Simulation summary

* trigonal Zn₅CdO₆ (No. 156): DFT (PBEsol) a 3.269 Å, c 16.09 Å
* orthorhombic TiZrSrBaO₆ (No. 25): SevenNet-0 (machine-learned potential) max. Γ phonon freq. (computed cell) 759.2 cm^-1
* orthorhombic Sn₂SiGeO₈ (No. 71), neutral vacant oxygen site (next to 1 Ge, 1 Si and 1 Sn), 24 atoms/cell: r2SCAN meta-GGA mean radial displacement of the defect's first coordination shell (positive outward) -0.178 Å, maximum atomic displacement in the host lattice 0.701 Å
* rhombohedral BiSbSeTe₂ (No. 160), free-standing 2D crystal, number of layers: 3: PBE+D3(BJ) (remark: doubtful) electron affinity 4.44 eV